DFT results

a-InGaZnO₄ at a low density of 5.24 g/cm³, O atom (bonded to 1 In, 1 Ga and 1 Zn at 1.83 to 2.07 Å), quenched structure 5, no defects by HSE06 on r²SCAN geometries (remark: such values missed their lab check; a learned potential made the glass) -> C_Q(¹⁷O) 5.23 MHz